PET-OMAD-S (machine-learned potential) gives V3WCN2 (#44) a cell volume per atom of 9.8 A^3/atom.
HSE06 hybrid DFT gives MnFe3Ni8 (Fmmm) a net spin moment of 1.60 μB/atom.
MACE-MPA-0+D3(BJ) (machine-learned potential) gives Sc2BiSbSe6 (#8) a cell volume per atom of 25.2 A^3/atom.
DFT (PBEsol) gives Cd3Hg2Se2Te3 (#8) (remark: doubtful: it relaxed to a cell whose proportions differ from the given one's by over 8%) a lowest zone-centre optic mode frequency (negative when imaginary) of 17.51 1/cm.